{"formula": "cristobalite-like GeSe2", "sg": "I-42d", "case": "interstitial Ag", "xc": "HSE06", "nearest-neighbour distance d_NN of Ag (neighbour: Se), charge +1 [Å]": 2.63, "nearest-neighbour distance d_NN of Ag (neighbour: Se), charge -1 [Å]": 2.60}